Simulation summary

Formula	Space group	Functional	Result
Zn5Mn4	I4/mmm	DFT (r2SCAN)	mean Bader charge (Mn) 0.28 e; mean Bader charge (Zn) -0.22 e
PtBaGeO6	P312	DFT (r2SCAN)	mean Bader charge (Ba) 1.71 e; mean Bader charge (Pt) 1.96 e; mean Bader charge (Ge) 2.50 e; mean Bader charge (O) -1.03 e